{"formula": "Sn5SSe2Te2", "sg": "I4mm, #107", "case": "using the Pb5SSe2Te2 cell parameters", "xc": "CAM-B3LYP+SOC", "calculated lowest direct band-gap energy E_dir [eV]": 2.595}
{"formula": "anti-ThCr2Si2-type La2BiO2", "xc": "PBEsol", "calculated electronic band gap [eV]": 0.0}
{"formula": "K2CdGeO4", "sg": "I-4, #82", "xc": "r2SCAN", "static dielectric constant ε_0": 12}
{"formula": "LaYW2N6", "sg": "Amm2, #38", "xc": "PBEsol", "relative permittivity ε_r (electronic contribution, averaged over directions)": 8.547, "long-wavelength refractive index n_∞ averaged over polarisation directions": 2.924}
{"formula": "CaLaAsSe", "sg": "R3m, #160", "xc": "r2SCAN", "cell volume per atom [Å³ per atom]": 28}
{"formula": "Rb3Br2Cl", "sg": "Cmcm, #63", "xc": "PBEsol", "formation energy per atom [eV per atom]": -1.9}
{"formula": "Ni4TeS3", "sg": "Pm, #6", "case": "[100] axis strained uniaxially by +0.75%", "xc": "r2SCAN+rVV10", "lattice parameter a [Å]": 6.307, "b-axis lattice constant [Å]": 3.615, "unit-cell edge length c [Å]": 6.384, "ρ [g/cm^3]": 5.561, "average distance from each atom to its closest neighbor [Å]": 2.202, "minimum first-shell distance around Te [Å]": 2.445}
{"formula": "ZrCoNiSi2", "sg": "I-4m2, #119", "xc": "PBEsol+DMFT", "calculated electronic band gap [eV]": 0.0}